r²SCAN ΔSCF on r²SCAN+rVV10 geometries gives an F atom (bonded to Si of the surface; F-surface Si 1.58 Å; one of 2 alike) of reacted NF3 (split into N (on Si) and 3 × F (on Si)) on chlorine-passivated Si(100)-2×1 surface with a single Cl on every dimer atom (surface concentration Γ = 0.85 nm⁻²) (remark: not checked against measurements; other products may be lower) a F 1s core-level shift with respect to N-bound F in gaseous NF3 of -2.97 eV, an initial-state part of BE(F 1s) − BE(1s of N-bonded F in NF3 gas) of -1.34 eV and a F 1s final-state shift (screening part only) vs. N-bonded F in NF3(g) of -1.63 eV. HSE06 ΔSCF on r²SCAN geometries predicts that F on O's site next to interstitial H in monoclinic HfO2 [P21/c] (charge -2, on the O site with 4 Hf at 2.14 to 2.25 Å, atom: F with 3 Hf at 2.09 to 2.33 Å and 6 O at 2.39 to 2.69 Å, part of the defect) (remark: such values missed their lab check, which had only other elements) has a F 1s core-level binding energy shift relative to substitutional F on the O site in charge state +1 of -2.18 eV. RPBE ΔSCF on r²SCAN+rVV10 geometries predicts that an F atom (bonded to Si; one of 2 alike) of intact adsorbed SiF2 on bare NiAl(110) (coverage 1.08 per nm²) (remark: not checked against measurements) has a F 1s BE shift (after adding the work function of the surface without adsorbates, reference: F attached to Si in SiF2 vapor) of -2.99 eV. RPBE ΔSCF on r²SCAN+rVV10 geometries gives an F atom (in F5Mo; bonded to Mo, and to Ru of the surface; F-Mo 1.98 Å, F-surface Ru 2.17 Å; one of 2 alike) of the adsorbed product of the step MoF6 → MoF5* + F* on bare Ru(0001) surface (surface concentration Γ = 0.99 nm⁻²) (remark: not checked against measurements; the product may have lower forms) a F 1s BE shift (after adding the work function of the surface without adsorbates, reference: F attached to Mo in MoF6 vapor) of -3.95 eV. PBEsol ΔSCF on r²SCAN+rVV10 geometries predicts that an F atom (in F5Mo; bonded to Mo, and to Al of the surface; F-Mo 2.20 Å, F-surface Al 1.83 Å; one of 2 alike) of reacted MoF6 (split into F5Mo (on Al and Ru) and F (on Al and Ru)) on bare, unpassivated (110) RuAl (surface concentration Γ = 1.00 nm⁻²) (remark: not checked against measurements; other products may be lower) has a F 1s BE shift (after adding the work function of the surface without adsorbates, reference: F attached to Mo in MoF6 vapor) of -3.78 eV. HSE06 ΔSCF on r²SCAN+rVV10 geometries gives an F atom (bonded to C of the surface) of reacted F2 (split into CH3F (with CH3 from the slab, with no bond to the surface) and F (on Si)) on (101) surface of α-cristobalite SiO2 with Si-CH3 groups at a coverage of 4.9 nm⁻² (surface concentration Γ = 0.61 nm⁻²) (remark: not checked against measurements; other products may be lower) a F 1s binding energy minus that of F bonded to F in gaseous F2 of -5.33 eV. PBEsol ΔSCF on r²SCAN+rVV10 geometries gives an F atom (bonded to Ti of the surface) of reacted ClF3 (split into Cl (on Ti), 2 × F (on Ti) and HF (with H from the slab, with no bond to the surface)) on TiN(111) covered by 2/3 ML O + 1/3 ML OH, both on the N sites that continue the bulk lattice (surface concentration Γ = 1.08 nm⁻²) (remark: not checked against measurements; an idealized termination; other products may be lower) a F 1s CLS w.r.t. site-averaged Cl-bound F in ClF3(g) (adsorbate-free surface WF added) of -5.79 eV. r²SCAN ΔSCF on r²SCAN+rVV10 geometries predicts that an F atom (in F4W; bonded to W) of the adsorbed product of the step WF5* → WF4* + F* (earlier: WF6 dissociates at its bond to F) on bare Mo(110) surface (surface concentration Γ = 0.89 nm⁻²) (remark: not checked against measurements; the product may have lower forms) has a F 1s BE shift (after adding the work function of the surface without adsorbates, reference: F attached to W in WF6 vapor) of -4.07 eV, an initial-state contribution to the F 1s core-level shift relative to F bonded to W in gas-phase WF6, with the work function of the adsorbate-free surface added of -1.21 eV and a core-hole screening part of the F 1s CLS relative to F bonded to W in an isolated WF6 molecule, with the pre-adsorption surface work function added to the binding energy of -2.86 eV.